We ran DFT-r2SCAN on Zr4Zn3AgIn4 (Imm2) and found that its average bond length from Zn to its 11 closest atoms is 3.004 Å.